Simulation summary

According to hybrid DFT (HSE06), N on the O site next to Ga on the Zr site in monoclinic ZrO2 (charge +3, spin 1/2, on the O site with 3 Zr at a mean 2.09 Å, about C1 symmetry, nucleus: Zr with 7 O at 2.03 to 2.43 Å, 3.44 Å from the atom with the most spin) (remark: the isotropic part is numerically unsure by about 3 MHz; the isotropic part lacks core polarization) has an A(⁹¹Zr) principal value (smallest in magnitude) of -2.87 MHz, an intermediate-magnitude principal value of the ⁹¹Zr hyperfine tensor of -3.00 MHz and a largest-magnitude principal value of the ⁹¹Zr hyperfine tensor of -6.28 MHz.